O diffusion along the coincidence interface of Cu(111) with bcc Ta(110), near-coincidence match 14:10, rotated through 10.2°, Ta layer strained in plane by 3.1% and -2.7% by RPBE (remark: the same calculation in r2SCAN missed its lab check; an idealized interface) -> excess energy of O on a substitutional site over the most favorable O configuration there 0.84 eV, relative stability of the O interstitial (energy above the lowest-energy O state there) 0.00 eV
clean TiN(100) surface, reaction MeSH → SMe* + H* (by S-H scission, on the surface's metal atoms; MeSH = methanethiol), lateral cell area: 1.16 nm² by r2SCAN+rVV10 (remark: a structure isn't fully relaxed) -> atoms-in-molecules (AIM) charge of the reacting S atom at the transition state -0.30 e, atoms-in-molecules (AIM) charge of the reacting H atom at the transition state -0.21 e